Simulation summary

At the HSE level, monoclinic TlAlCl₂F₄ (space group C2/m) shows a calculated Eg of 2.95 eV.
At the HSE level, hexagonal MnNbAl (space group P6₃/mmc) shows a volume of 16.3 Å³ per atom.
According to GGA-PBEsol, tetragonal LaNiAl (space group P4/nmm) has a heat of formation of -0.46 eV/atom.
At the GGA-PBEsol level, Ru2CuAl3 (space group Cmmm) (at 2.5 GPa) shows a volume of 12.9 Å³ per atom.
At the GGA-PBEsol level, trigonal RuNi (space group P3m1) shows a c-axis resistivity scaling figure of merit (ρ0λ) of 8.708 10⁻¹⁶ Ω m².
According to PET-MAD-S 1.6 (machine-learned potential), PbSi5C4Ge2 (space group P3m1) has a volume of 14.8 Å³ per atom.
At the HSE level, cubic Pb₂AlNbO₆ (space group Fm3̄m) shows a volume of 12.0 Å³ per atom.
At the r²SCAN level, ScAu4 (space group I4/m) (+0.8% uniaxial strain along [110]) (remark: without LO-TO splitting) shows a top zone-centre optical mode of 214 1/cm.
At the r²SCAN level, orthorhombic Ba₃SSe₂ (space group Immm) shows a transverse wave speed cT in a polycrystalline solid of 2.253 km s⁻¹ and a Debye temperature ΘD from the average sound velocity of 226.8 K.
At the SevenNet-l3i5 (machine-learned potential) level, GaScGe2O7 (space group C2) (remark: without LO-TO splitting) shows a top zone-centre optical mode of 896 1/cm.
According to AM05, tetragonal TaRh₂Ga (space group P4/mmm) (with the lattice vectors of VRh₂Ga) has a calculated Eg of 0.00 eV.
At the HSE level, trigonal RaP₂O₆ (space group P3̄1m) shows a calculated smallest direct gap of 6.361 eV.
According to GGA-PBEsol, trigonal Pd₃Cu₂Ag (space group P3̄m1) has a calculated Eg of 0.00 eV.
At the PET-OMAD-S (machine-learned potential) level, cubic Pt₃Al shows a lowest ω_opt(Γ) (< 0 if imaginary) of 108.5 1/cm.
At the HSE level, Ba2LiO3 (space group Immm) shows a calculated Eg of 0.00 eV.
At the r²SCAN level, orthorhombic ordered Cd₀.₅Hg₀.₂₅Zn₀.₂₅Te₀.₇₅S₀.₂₅ (space group Pmm2) shows a heat of formation of -0.50 eV/atom.